DFT results

With hybrid DFT (HSE06), we obtain for the barium uranium cadmium oxide Ba2UCdO6 [Fm-3m] (remark: doubtful) a harmonic mean of the directional hole effective masses of 1.083 mₑ.
Calculations on P4SO6 [P21/c] (2 GPa) with HSE06+D3(BJ) yield an electron effective mass of 1.14 mₑ.
With DFT (r2SCAN), we obtain for the barium niobium iron sulfide Ba3NbFe2S9 [P-3m1] a density of states N(E) averaged over approximately EF ± 0.4 eV of 0.433 states/eV per atom, a spin polarization around the Fermi energy of -25.13 % and a maximum local spin moment of 3.507 μB.
With MS2, we obtain for Li2BaGeSTeSe2 [Cm] (remark: doubtful: it includes the strain energy of another functional's geometry) a formation energy per atom of -1.20 eV/atom.
Calculations on ZrMnIr intermetallic [Imma] with DFT (r2SCAN) yield a net spin moment of 0.00 μ_B/atom.
Calculations on Sr3Pd3Ga2Sn [Ima2] with DFT-PBEsol yield a calculated band-gap energy of 0.00 eV.
With DFT-PBEsol, we obtain for AlGaS2Te [Pmm2] a formation energy per atom of -0.71 eV/atom.
Calculations on TiGeO4 [P21/c] with MACE-MPA-0 (machine-learned potential) yield an average volume per atom of 10.2 Å³ per atom.
Calculations on LaAu2AgGa2 [P-3m1] with PET-OMat-S (machine-learned potential) yield a Voigt–Reuss–Hill shear modulus of 27.31 GPa, a polycrystalline Young's modulus (Hill) of 73.77 GPa, a C11 of 138.8 GPa, a C12 of 78.51 GPa, a C13 of 58.53 GPa and a C33 of 94.54 GPa.
With AM05, we obtain for the magnesium zinc telluride MgZn2Te3 [I-4m2] (remark: doubtful: it includes the strain energy of another functional's geometry) a formation energy per atom of -0.54 eV/atom.
Calculations on the cesium potassium titanium fluoride Cs2KTiF6 [Fm-3m] (-2.25% (111) biaxial strain) with DFT (r2SCAN) yield a net spin moment of 0.10 μ_B/atom.
Calculations on Pb4H6Cl10Si4 [P-1] (-3.6% uniaxial strain along [100]) with r²SCAN+D3(BJ) yield a distance from lead to the furthest atom in its first coordination sphere of 1.774 Å and an avg. transverse strain εT of 0.512 %.
Calculations on BaMgF4 [Cmcm] (+2% uniaxial strain along [010]) with DFT (r2SCAN) yield an electron effective mass of 0.52 mₑ.
With PET-OMat-S (machine-learned potential), we obtain for Ta8Co3NiAl12 intermetallic [R-3m] (2.5 GPa) an average volume per atom of 14.5 Å³ per atom.
With DFT-PBEsol, we obtain for K6AsBi [P-6m2] (-0.5% (10-10) biaxial strain) (remark: doubtful: the gap is so narrow that the bands may be crossed or inverted) a calculated direct band gap of 0.130 eV.
With hybrid DFT (HSE06), we obtain for stannite-type Cu2ZnSiTe4 a calculated band-gap energy of 1.12 eV. Measurements on it find a band gap of 1.47 eV (stannite, 300 K, direct).
Calculations on Pd6In intermetallic [R-3] with DFT (r2SCAN) yield a mass per unit volume of 11.38 g/cc, an average nearest-neighbour interatomic distance of 2.691 Å, a lattice constant a of 11.67 Å, a unit cell dimension c of 2.796 Å and an average distance from the Pd site to its 14 nearest neighbors of 2.914 Å.
With DFT-PBEsol, we obtain for MnAuIn intermetallic [I4mm] (remark: doubtful) a magnetocrystalline anisotropy energy (positive for an easy axis) of -0.309 meV atom⁻¹ and a MCA energy density (+ easy axis, − easy plane) of -2.862 MJ/m³.
With DFT-PBEsol, we obtain for Nb2Co7 [C2/m] (-1.6% biaxial strain in the (100) plane) (remark: doubtful) a strain energy of 4.826 meV atom⁻¹.
Calculations on Co2NiAg3 intermetallic [P3m1] with EAM (force field) yield an average volume per atom of 14.3 Å³ per atom.
With HSE06+BSE, we obtain for the sodium copper selenide NaCuSe [Cmme] (+2% (001) biaxial strain) a median of the optical transition energies of 4.466 eV.
With PET-OMat-S (machine-learned potential), we obtain for the thulium manganese germanide TmMn2Ge2 [I4/mmm] a formation energy per atom of -0.49 eV/atom.
With HISS, we obtain for BeHg3S4 [P-43m] a calculated band-gap energy of 1.84 eV.
Calculations on the barium strontium hafnium oxide BaSrHf2O6 [Fm-3m] with SevenNet-l3i5 (machine-learned potential) yield a formation energy per atom of -3.37 eV/atom.
With optB88-vdW, we obtain for Se [Cmme] (at 6 GPa) a density of states N(E) averaged over approximately EF ± 0.4 eV of 0.547 states/eV per atom.
Calculations on the cesium potassium zinc phosphide CsKZn2P2 [P-3m1] with DFT-PBEsol yield a harmonic mean of the directional hole effective masses of 0.189 mₑ, a Voigt–Reuss–Hill shear modulus of 27.50 GPa, a polycrystalline Young's modulus (Hill) of 67.02 GPa, a C11 of 111.1 GPa and a C12 of 31.42 GPa.
Calculations on the yttrium cobalt phosphide YCo2P2 [P4/nmm] with hybrid DFT (HSE06) yield a calculated band-gap energy of 0.00 eV.
Calculations on Ti3SiB [Cmcm] with DFT (r2SCAN) yield a formation energy per atom of -0.64 eV/atom.
With vdW-DF-C09, we obtain for the barium lead telluride BaPbTe2 [P4/mmm] an incompressibility of 35 GPa.
With DFT-PBEsol, we obtain for Al3As2Sb [P31m] a formation energy per atom of -0.30 eV/atom.
With MACE-MPA-0 (machine-learned potential), we obtain for V2Rh3 intermetallic [I4/mmm] an average volume per atom of 13.8 Å³ per atom.
With PET-MAD-S 1.6+D3(BJ) (machine-learned potential), we obtain for CI5NS2 [P-1] (remark: doubtful: it relaxed to a cell whose proportions differ from the given one's by over 8%) an average volume per atom of 37.6 Å³ per atom.